DFT results

Formula & Case & Theory & Remark & Quadrupole coupling C_Q of ⁶⁷Zn [MHz] \\
\hline
amorphous 5:1:6 indium-gallium-zinc oxide & Zn atom (bonded to 3 O and 1 H; to 4 O without the defect; 1.92 Å from the defect) at an O vacancy holding two H (charge 0; as two H on metals; the missing O was bonded to 4 Zn; nearest metals Zn at 1.9 Å, Zn at 1.9 Å, Zn at 1.9 Å, Zn at 2.2 Å and Ga at 3.5 Å) & HSE06 on r2SCAN geometries & such values missed their lab check; a learned potential made the glass & 28.1 \\